First-principles data

rev-vdW-DF2 run on low-cristobalite SiO2(101) (single-silanol coverage: 4.9 nm⁻²), band of the Si-O stretch of OH bonded to Si (mixed with the bend of OH bonded to Si; motion of the slab's own bonds; 6 modes per cell) at the reacting site before the step O-H* + SiMe3(NEt2) → O-SiMe2(NEt2)* + CH4, cell area 1.6 nm² (remark: not checked against measurements) finished: IR intensity per cell with the field normal to the surface = 400 km/mol